1. YSc3AlN5 (Cm), (010) in-plane biaxial strain of +0.5%: DFT-PBEsol energy relative to the unstrained cell 0.528 meV/atom, mean in-plane stress, positive in tension 1.880 GPa
2. Na2Hf3Cl8 (R3m), (11-20) in-plane biaxial strain of +3%: DFT-PBEsol energy relative to the unstrained cell 7.161 meV/atom, mean in-plane stress, positive in tension 1.807 GPa
3. AlGaPAs (Pmc21), [001], [010] shear strain component = +3.6%: GFN1-xTB (tight binding) energy relative to the unstrained cell 2.441 meV/atom, shear stress 0.979 GPa
4. MgZn3O4 (P3m1), +3% uniaxial strain along [0001]: DFT-PBEsol energy relative to the unstrained cell 4.448 meV/atom, uniaxial stress, positive in tension 4.333 GPa